Task: estimate the r2SCAN with hybrid band edges result for 3C-SiC covered by a-P0.9Be0.1O2.35 (remark: a learned potential made the glass; this method failed its lab check).
Answer: electron barrier height 3.694 eV and hole barrier height 3.468 eV